Computed values

With GGA-PBEsol, we obtain for a cadmium dopant on an aluminum site (Cd_Al) (14-fold site) in PtNi2Al3 [P4/mmm, tetragonal] (1 out of 12) a DOS within ~0.4 eV of EF of 0.420 states/eV per atom.
Calculations on Ti2ZnGe3(010) [Amm2, orthorhombic] (3.7 Å thick layer) with GGA-PBEsol yield a WF of 4.4 eV.
Calculations on neutral antisite tin on the antimony sublattice (Sn_Sb) in Cd2Sn2As3Sb [C2, monoclinic] (supercell of 32 atoms) with SCAN (remark: doubtful) yield a M_tot per cell of 0.093 μ_B and a maximum site-projected spin moment of 0.025 μ_B.
Calculations on a bismuth dopant on a tellurium site (Bi_Te) (site 1 of 2) in Cd6SSe3Te2 [Pm, monoclinic] (1 out of 8) with HSE06 hybrid DFT (remark: doubtful) yield a calculated largest Eg near the Fermi energy of 0.238 eV and a calculated highest occupied to lowest unoccupied eigenvalue gap of 0.238 eV.
Calculations on Zn substituting for Al (next to 6 Cu) in TiCu7Al5 [C2] (1 in 10) with r2SCAN meta-GGA yield an a of 9.693 angstrom, a b-axis lattice constant of 8.448 angstrom, a length of lattice vector c of 4.847 angstrom, a mean distance between the dopant and its 6 nearest neighbours of 2.477 angstrom and a relative change in mean atomic volume of -0.260 %.
Calculations on SiGeBi2Te6 [P31m, trigonal] with r2SCAN meta-GGA (remark: doubtful: it includes the strain energy of another functional's geometry) yield a mixing energy relative to SiBiTe3 and GeBiTe3 in the P-31m structure of 0.351 meV/atom.
With GGA-PBEsol, we obtain for BaAu6Ge(10-10) [R-3m, rhombohedral] (9.8 Å thick layer) a surface energy of 0.6 J/m2.
Calculations on a germanium dopant on a gallium site (Ge_Ga) (site 6 of 8) in Ga8TeSe5S2 [P1, triclinic] (1 out of 16) with DFT-LDA (remark: doubtful: the moment doesn't fit the electron count, so bands are partly filled on this k-mesh) yield a M_tot per cell of 0.552 μ_B and a maximum site-projected spin moment of 0.105 μ_B.
Calculations on C substituting for N in GaAlNP [P-4m2] (1 in 8) with r2SCAN+rVV10 yield a substitution energy of 2.5 eV.
Calculations on a neutral vacant oxygen site (Va_O) (next to 2 Ge and 1 Si) in HfGe2SiO8 [C2/m, monoclinic] (supercell of 24 atoms) with HSE06 hybrid DFT yield a mean radial displacement of the defect's first coordination shell (positive outward) of -0.082 angstrom and a maximum host-atom displacement Δr_max of 0.718 angstrom.
Calculations on Sr2Mg3CdSb2Bi2 [Cm] with r2SCAN meta-GGA (remark: doubtful) yield a CBM effective mass of 0.23 m_0.
Calculations on Pb2CdSeTe2(110) [C2/m, monoclinic] (8.3 Å thick layer) with TM (remark: doubtful: it includes the strain energy of another functional's geometry) yield a surface energy of 0.3 J/m2.
Calculations on a zinc dopant on an indium site (Zn_In) (next to 2 As and 2 P) in In3Ga3PAs5 [Pm, monoclinic] (1 out of 6) with PET-OMat-S (machine-learned potential) yield a substitution energy of 0.2 eV.
Calculations on Y3PBi2(10-10) [P-3m1, trigonal] (14.6 Å thick layer) with N12 (remark: doubtful: it includes the strain energy of another functional's geometry) yield a surface energy of 1.2 J/m2.
With GAM, we obtain for Ba3Mn2CoO9 [R3m, rhombohedral] a DOS within ~0.4 eV of EF of 0.315 states/eV per atom, a spin polarisation near the Fermi level of -74.29 % and a maximum site-projected spin moment of 2.878 μ_B.
With HSE06 hybrid DFT, we obtain for AcOH(10-10) [R-3m, rhombohedral] (7.2 Å thick layer) (remark: doubtful: it includes the strain energy of another functional's geometry) a surface energy of 1.0 J/m2.